Computed values

crystal, case, theory, shortest W-Rh distance [Å], Bader charge of the W solute [e], "expansion normal to the boundary, relative to the clean one [Å]"
W impurity in the coherent twin boundary (Σ3 [1-10](111) symmetric tilt) of FCC Rh, "sitting substitutionally on Rh positions, solute excess counted as 1.33 solute atoms per nm²", DFT-r2SCAN, 2.66, 1.18, 0.01